DFT results

Ti2MoAl5 (Pmm2) was studied in MACE-MPA-0 (machine-learned potential), where its lowest optical phonon at the zone centre (negative if imaginary) equals 137.1 cm⁻¹.
Within GGA-PBEsol, Sc4In2CN (P-3m1) is found to have a lowest optical phonon at the zone centre (negative if imaginary) of 60.09 cm⁻¹, a resistivity from phonons at 300 K (in the basal plane) of 16.34 μΩ cm, a resistivity from phonons at 300 K (along c) of 663.2 μΩ cm, an electron-phonon coupling constant λ of 0.303 and an electrons' mean free path at 300 K of 7.539 nm.
RuCoAl (Cmcm) (+1.6% biaxial strain in the (001) plane) was studied in GGA-PBEsol, where its lowest optical phonon at the zone centre (negative if imaginary) equals -28.89 cm⁻¹.
Within r²SCAN, ZnIn2SnN4 (I-4, No. 82) (using the ZnGa2SnN4 cell parameters) is found to have a lowest optical phonon at the zone centre (negative if imaginary) of 107.8 cm⁻¹.
Within PET-MAD-S 1.6 (machine-learned potential), NbRuCo2 (P4/mmm, No. 123) (shear strain of +3% between the [001] and [110] directions) is found to have a lowest optical phonon at the zone centre (negative if imaginary) of 145.0 cm⁻¹.
Within PET-OMAD-S (machine-learned potential), Ir2Rh2Cu (Cm, No. 8) (at p = 5 GPa) is found to have a lowest optical phonon at the zone centre (negative if imaginary) of 155.1 cm⁻¹.
Within CAM-B3LYP+SOC, CsAgPo (P4/nmm, No. 129) (biaxially strained by +2% in the (001) plane) is found to have a lowest optical phonon at the zone centre (negative if imaginary) of 25.40 cm⁻¹.
Within PET-MAD-S 1.6 (machine-learned potential), TlPN2 (Fd-3m) (on the lattice of CsPN2) is found to have a lowest optical phonon at the zone centre (negative if imaginary) of -158.9 cm⁻¹.